According to v2-sregTM, Mg2NiSi(10-10) surface (P6_3/mmc) (3.5 Å slab) has a work function of 2.8 eV.

According to PBEsol+DMFT, Mn2Fe4CoNi4Pd (Pmm2) has a largest lasting moment of a d shell in the paramagnet of 3.364 μB and a largest instantaneous moment of a d shell of 3.558 μB.

According to DFT (PBEsol), Co3FeSc2(10-10) surface (P6_3/mmc) (4.2 Å slab) has a work function of 3.3 eV.

According to HISS, the point defect H_{i}× in AsRh2SiSr (I4mm) (25 atoms per supercell) has a density of states within about 0.4 eV of the Fermi level of 0.317 states/eV per atom.

According to DFT (r2SCAN), a neutral Ga-on-La antisite in La4AgGa (P4/mcc) (24-atom cell) has a mean outward shift of the defect site's first shell of neighbours of -0.077 Å and a largest shift of a host atom of 0.398 Å.

According to DFT (r2SCAN), the point defect Ru_{Zr}× (11-fold site) in RuSiZr (Cc) (36 atoms per supercell) (remark: doubtful: the average over energy may be far from the value at the Fermi level itself, and can even change the other way) has a density of states within about 0.4 eV of the Fermi level of 0.410 states/eV per atom.

According to DFT (r2SCAN), the point defect Sb_{Te} (site 5 of 5) in Ge2SSn4Te5 (P3m1) (substitution level 1/20) (remark: doubtful: the cells may differ in a second way, such as a distortion that only some of them made, so their differences needn't come from the stated change) has a lattice constant a of 4.349 Å and a lattice constant c of 21.86 Å.

At the DFT (PBEsol) level, AuCu5(10-10) surface (P-62m) (11.7 Å slab) shows a work function of 4.5 eV.

At the r2SCAN+rVV10 level, the point defect Al_{Co}× (8-fold site) in Al2Co3Ir2Ti (P-4m2) (32 atoms per supercell) shows a density of states within about 0.4 eV of the Fermi level of 0.370 states/eV per atom, a spin polarisation near the Fermi level of 7.71 %, a net spin moment of the cell of 16 μB and a largest spin moment on one atom of 2.118 μB.

At the DFT (PBEsol) level, Au7Ge2In(100) surface (I4/mmm) (8.7 Å slab) (remark: doubtful: the cells may differ in a second way, such as a distortion that only some of them made, so their differences needn't come from the stated change) shows a surface energy of 0.6 J/m2.

According to DFT (r2SCAN), TiVZn4(110) surface (P4/mmm) (7.7 Å slab) (remark: doubtful) has a work function of 4.1 eV.

According to hybrid DFT (HSE06), Sb substituting for Bi in Pt2BiTe3 (P-3m1) (1 in 6) has a substitution energy of -0.1 eV.